Calculated properties

Compound  System  Theory  Remark  Core-level Cl 2p3/2 binding energy (from the vacuum level of the adsorbate-free surface, calibrated to one measured line) [eV]
hydroxylated anatase TiO2(001), with 4.7 terminal OH per nm²  Cl atom (bonded to Ti; accepting an H bond from O; one of 2 alike) of intact adsorbed TiCl4, coverage 0.78 per nm²  HSE06 ΔSCF on r2SCAN+rVV10 geometries  its lab check passed, but had no case like this; the real surface's full reconstruction is left out; a bond of the surface opens  204.39
hydroxyl-covered wurtzite-type ZnO(0001) bearing 5.6 bridge-bonded OH groups per square nanometer  Cl atom (in Cl2HSi; bonded to Si; Cl-Si 2.04 Å) of reacted SiHCl3 (split into Cl2HSi (on O) and Cl (on Zn)), adsorbed at an areal density of 0.92/nm²  HSE06 ΔSCF on r2SCAN+rVV10 geometries  its lab check passed, but had no case like this; the slab has an unscreened polarization field; the slab's own field lowers the top's lines by roughly 0.2 eV against the substrate's; other products may be lower  203.42